[HSE06+D3] tellurium dioxide (TeO2) (space group C2/c, #15), [100]–[010] shear strain: +1.5%: mean NN distance = 1.905 Å, smallest first-neighbour distance of oxygen = 1.904 Å, first-shell O bond distance (max.) = 2.076 Å
[r2SCAN meta-GGA] Ag2Al (space group Pmmn, #59), -1.5% biaxial strain parallel to (001), zero out-of-plane strain: mean NN distance = 2.743 Å, smallest first-neighbour distance of aluminum = 2.726 Å, first-shell Al bond distance (max.) = 2.923 Å
[r2SCAN meta-GGA] ScHfAu4 (space group C2/m), +3% shear strain between [001] and [010]: mean NN distance = 2.852 Å, smallest first-neighbour distance of hafnium = 2.846 Å, first-shell Hf bond distance (max.) = 2.923 Å
[r2SCAN meta-GGA] Y2NiPdAs2 (space group Pmc21), +1.6% uniaxial strain along [010], other dimensions held: mean NN distance = 2.595 Å, smallest first-neighbour distance of nickel = 2.346 Å, first-shell Ni bond distance (max.) = 2.347 Å
[HSE06 hybrid DFT] tungstic oxide (WO3) (space group Pbcn, #60), [001] axis strained by +3.6%, remaining dimensions unchanged: mean NN distance = 1.775 Å, smallest first-neighbour distance of tungsten = 1.755 Å, first-shell W bond distance (max.) = 2.181 Å
[HSE06 hybrid DFT] LiAgGa2Sn2Se8 (space group Imm2), on the lattice of LiAgAl2Sn2Se8: mean NN distance = 2.572 Å, mean Ga-site bond distance (CN = 6) = 2.604 Å
[rVV10] C4Br4S3 (space group P-1), on the lattice of C4Cl4S3: mean NN distance = 1.736 Å, avg. 1NN shell distance (Br site) = 2.089 Å
[r2SCAN meta-GGA] AgIn5 (space group Cmmm, #65), +1.6% biaxial strain parallel to (100), zero out-of-plane strain: mean NN distance = 3.216 Å, smallest first-neighbour distance of silver = 3.204 Å, first-shell Ag bond distance (max.) = 3.259 Å